Computed values

[r²SCAN] Cs₆K₄AgAuBi₄ (space group C2/m, no. 12): reciprocal of the direction-averaged inverse hole effective mass = 0.993 mₑ, ΔH_mix relative to Cs₃K₂AuBi₂ (R3̄m) and Cs₃K₂AgBi₂ (R3̄m) = -0.260 meV/atom
[mBEEF] KIrS₂ (space group R3̄m, no. 166): reciprocal of the direction-averaged inverse hole effective mass = 0.932 mₑ
[HLE16] RbSnCl₂I (space group P1̄, no. 2) (remark: doubtful): reciprocal of the direction-averaged inverse hole effective mass = 0.581 mₑ
[GGA-PBEsol] GaAl₃AsPSb₂ (space group Cm, no. 8): reciprocal of the direction-averaged inverse hole effective mass = 0.173 mₑ, VRH shear modulus G = 35.11 GPa, aggregate Young's modulus Y (VRH) = 88.91 GPa, highest phonon frequency at q = 0 for the cell used in the calculation = 409.0 cm^-1, ΔH_mix relative to GaAl₃As₂Sb₂ (Cm) and GaAl₃P₂Sb₂ (Cm) = -2.114 meV/atom, isotropic Poisson ratio (VRH) = 0.266
[mBEEF] Al₂Ga₃P₂As₃ (space group Cm, no. 8): reciprocal of the direction-averaged inverse hole effective mass = 0.341 mₑ
[rVV10] PbGeI₄ (space group C2/m, no. 12), atomically thin sheet, thickness of 2 layers (remark: doubtful): reciprocal of the direction-averaged inverse hole effective mass = 1.383 mₑ
[r²SCAN] Na₂TlPO₄ (space group I4̄2m, no. 121) (remark: doubtful): reciprocal of the direction-averaged inverse hole effective mass = 0.876 mₑ
[r2SCAN+D3(BJ)-ATM] YAgS2 (space group P3m1): reciprocal of the direction-averaged inverse hole effective mass = 0.991 mₑ